First-principles data

DFT (PBEsol) predicts that SnSi3O8 (space group Immm) has a mass density of 5.122 g cm⁻³, a mean nearest-neighbour distance of 1.804 angstrom, a cell length a of 5.661 angstrom, a lattice constant b of 6.058 angstrom, a lattice constant c of 6.257 angstrom and a mean bond length between the Si site and its 6 nearest neighbours of 1.819 angstrom.
DFT (PBE) predicts that AlAg (space group R-3m) has a mass density of 6.596 g cm⁻³, a mean nearest-neighbour distance of 2.810 angstrom, a cell length a of 2.966 angstrom, a lattice constant c of 13.37 angstrom and a mean bond length between the Ag site and its 12 nearest neighbours of 2.888 angstrom.
DFT (PBE) gives Li4RuIrO6 (space group C2) a mass density of 6.263 g cm⁻³, a mean nearest-neighbour distance of 2.049 angstrom, a cell length a of 5.113 angstrom, a lattice constant b of 8.841 angstrom, a lattice constant c of 5.182 angstrom and an angle between the a and c axes of the conventional cell of 109.2 degrees.
DFT (PBEsol) predicts that W3MoS12 (space group P4mm) has a mass density of 3.708 g cm⁻³, a mean nearest-neighbour distance of 2.209 angstrom, a cell length a of 8.925 angstrom, a lattice constant c of 5.802 angstrom and an average distance from the S site to its first coordination shell of 2.267 angstrom.
DFT (PBEsol) gives lanthanum scandate (space group P21/m) a mass density of 4.942 g cm⁻³, a mean nearest-neighbour distance of 2.086 angstrom, a cell length a of 6.110 angstrom, a lattice constant b of 3.986 angstrom, a lattice constant c of 6.661 angstrom and an angle between the a and c axes of the conventional cell of 106.1 degrees. As measured, LaScO3 (perovskite, Pnma) has a density of 5.786 g/cm³ (from unit-cell volume).
rev-vdW-DF2 predicts that Au2WS4 (space group P222) has a mass density of 7.135 g cm⁻³ and a mean nearest-neighbour distance of 2.344 angstrom.
DFT (PBEsol) gives Ca2GaTaN4 (space group P4mm) a mass density of 5.753 g cm⁻³, a mean nearest-neighbour distance of 2.024 angstrom, a cell length a of 3.796 angstrom, a lattice constant c of 7.749 angstrom and an average distance from the Ca site to its first coordination shell of 2.557 angstrom.
DFT (PBEsol) predicts that CaHfNi10 (space group P6/mmm) has a mass density of 8.851 g cm⁻³, a mean nearest-neighbour distance of 2.430 angstrom, a cell length a of 4.725 angstrom, a lattice constant c of 7.815 angstrom and an average distance from the Ni site to its first coordination shell of 2.464 angstrom.